First-principles data

crystal & symmetry & case & method & remark & result \\
\hline
CaO$_{3}$Sn & R$\bar{3}$c, no. 167 & - & HSE06 & - & ion-clamped dielectric constant 3.71; refractive index (RI) 1.93; Δn 0.035; reflectance in the transparent region below the gap 0.100; electronic polarizability 7.10 Å³ per formula unit \\
AsGeSe & C2/m, no. 12 & - & r2SCAN+rVV10 and r2SCAN & - & wavenumber of the most intense Raman band 207 1/cm; percentage of the total Raman spectral area in the strongest line 38; scattering efficiency per unit path length and solid angle of the strongest Raman peak 23000 ×10⁻⁹ per cm per sr; total Raman efficiency S$_{tot}$ 61000 ×10⁻⁹ per cm per sr; orientationally averaged clamped-ion permittivity 10.56 \\
Mo$_{2}$S$_{6}$W & P3m1, no. 156 & - & r2SCAN and r2SCAN+rVV10 & - & largest component of the Pockels tensor 0.16 pm/V; maximum electro-optic figure of merit n³r 7.76 pm/V; maximum electro-optic figure of merit n³r/ε (ε along the field) 0.66 pm/V \\
Bi$_{2}$Mg$_{2}$Sr & P$\bar{3}$m1, no. 164 & - & r2SCAN+rVV10 & - & frequency-pressure slope of the highest phonon mode 5.7 cm-1/GPa; mode gamma of the highest-energy phonon 0.93; γ$_{min}$ for phonon modes with ω ≥ 50 cm-1 0.93; bulk modulus of elasticity 38 GPa \\
SV & P6$_{3}$/mmc, no. 194 & 300 K & r2SCAN & - & median MFP of heat-carrying phonons 66 nm; v$_{median}$ of heat-carrying phonons 3.6 km/s; median lifetime of heat-carrying phonons 16 ps \\
Ba2CaCr2O6 & I4/mmm & at 600 K & r2SCAN+U & - & lattice thermal conductivity 3.1 W m⁻¹ K⁻¹; isotopically pure lattice thermal conductivity 3.1 W m⁻¹ K⁻¹; lattice thermal conductivity including grain-boundary scattering (100 nm grains) 2.6 W m⁻¹ K⁻¹; phonon thermal diffusivity 1.1 mm²/s; constant-volume volumetric heat capacity ρc_v 2.78 MJ/(m³ K); anharmonic phonon line width in % of frequency (heat-capacity-weighted average) 4.2 \\
Cu$_{2}$GeHgS$_{2}$Se$_{2}$ & C2, no. 5 & holes in the valence band & r2SCAN with spin–orbit coupling & The undoped crystal's own electrons and holes change the coefficient by 10 μV/K or more up to 10¹⁹ per cm³ at 300 K, up to 10²⁰ at 600 K and up to 10²⁰ at 900 K, and the second set's often at heavier doping and lower temperature too. Those values, of which some even have their sign reversed, hang on the gap, and on giving electrons and holes the same relaxation time. r2SCAN usually makes a gap too narrow. HSE06 gives these bands a gap of 0.74 eV & maximum PF/τ at 300 K 14 ×10¹⁰ W/(m K² s); maximum PF/τ at 600 K 42 ×10¹⁰ W/(m K² s); maximum PF/τ at 900 K 67 ×10¹⁰ W/(m K² s) \\
tetragonal HfO$_{2}$ & - & electron transport & r2SCAN with spin–orbit coupling & - & 600 K Seebeck coefficient when doped to 1e+18 carriers per cubic centimeter -645 μV K⁻¹; 600 K Seebeck coefficient when doped to 1e+19 carriers per cubic centimeter -447 μV K⁻¹; 600 K Seebeck coefficient when doped to 1e+20 carriers per cubic centimeter -256 μV K⁻¹; 600 K Seebeck coefficient when doped to 1e+21 carriers per cubic centimeter -116 μV K⁻¹ \\
GeO$_{5}$Y$_{2}$ & C2/c, no. 15 & - & r2SCAN & - & Y rms displacement from equilibrium along a, ⟨u_a²⟩^(1/2), at 298 K 0.071 Å; b-axis RMS displacement of Y at 298 K 0.076 Å; r.m.s. amplitude of thermal vibration of Y along the c-axis at T = 298 K 0.069 Å; Ge rms displacement from equilibrium along a, ⟨u_a²⟩^(1/2), at 298 K 0.065 Å; b-axis RMS displacement of Ge at 298 K 0.067 Å; r.m.s. amplitude of thermal vibration of Ge along the c-axis at T = 298 K 0.075 Å \\
B$_{3}$Ti$_{2}$ & Cmcm, no. 63 & - & r2SCAN & - & maximum phonon frequency 883 1/cm; average phonon frequency 504 1/cm; Θ$_{D}$ from the first moment of the phonon DOS 966 K; widest gap in the phonon density of states 76 1/cm; zero-point vibrational energy 93.6 meV/atom; specific heat capacity at constant volume c$_{V}$ (T = 298 K) 0.611 kJ/(kg K) \\
β-GeN$_{2}$Sr$_{2}$ & - & - & HSE06 with spin–orbit coupling & - & intrinsic c-axis conductivity per unit relaxation time (σ$_{c}$/τ) at T = 300 K 2.4 ×10¹⁸ per Ω m s; intrinsic c-axis conductivity per unit relaxation time (σ$_{c}$/τ) at T = 600 K 4.6 ×10¹⁸ per Ω m s; intrinsic c-axis conductivity per unit relaxation time (σ$_{c}$/τ) at T = 900 K 6.6 ×10¹⁸ per Ω m s \\
BaSr3Bi2O & I4mm & holes & r2SCAN with spin–orbit coupling & The undoped crystal's own electrons and holes change the coefficient by 10 μV/K or more up to 10¹⁹ per cm³ at 900 K, and the second set's often at heavier doping and lower temperature too. Those values hang on the gap, and on giving electrons and holes the same relaxation time. r2SCAN usually makes a gap too narrow. HSE06 gives these bands a gap of 0.68 eV & 300 K Seebeck coefficient when doped to 1e+18 carriers per cubic centimeter 373 μV K⁻¹; 300 K Seebeck coefficient when doped to 1e+19 carriers per cubic centimeter 188 μV K⁻¹; 300 K Seebeck coefficient when doped to 1e+20 carriers per cubic centimeter 46 μV K⁻¹ \\
Ag2P3O9 & P63/mcm & - & r2SCAN & has imaginary modes; may be too low, without LO-TO splitting & maximum phonon frequency 1178 1/cm \\
Cd$_{2}$MgO$_{3}$ & Cc, no. 9 & - & r2SCAN with spin–orbit coupling & The undoped crystal's own electrons and holes change the coefficient by 10 μV/K or more up to 10¹⁸ per cm³ at 900 K, and the second set's often at heavier doping and lower temperature too. Those values hang on the gap, and on giving electrons and holes the same relaxation time. r2SCAN usually makes a gap too narrow. HSE06 gives these bands a gap of 2.01 eV & Seebeck coefficient S (undoped, DOS scattering, 600 K) -834 μV K⁻¹; Seebeck coefficient S (undoped, DOS scattering, 900 K) -533 μV K⁻¹ \\
GaNbO4 & Pnc2 & - & r2SCAN & - & E$_{hull}$ 22 meV/atom; energy of cohesion 5.98 eV atom⁻¹; density 5.89 g/cm3 \\
Ca$_{3}$GeN$_{3}$ & R$\bar{3}$, no. 148 & holes in the valence band & r2SCAN with spin–orbit coupling & The undoped crystal's own electrons and holes change the coefficient by 10 μV/K or more up to 10¹⁸ per cm³ at 600 K and up to 10¹⁹ at 900 K, and the second set's often at heavier doping and lower temperature too. Those values, of which some even have their sign reversed, hang on the gap, and on giving electrons and holes the same relaxation time. r2SCAN usually makes a gap too narrow. HSE06 gives these bands a gap of 1.26 eV & 900 K Seebeck coefficient when doped to 1e+18 carriers per cubic centimeter -31 μV K⁻¹; 900 K Seebeck coefficient when doped to 1e+19 carriers per cubic centimeter 467 μV K⁻¹; 900 K Seebeck coefficient when doped to 1e+20 carriers per cubic centimeter 354 μV K⁻¹; 900 K Seebeck coefficient when doped to 1e+21 carriers per cubic centimeter 158 μV K⁻¹ \\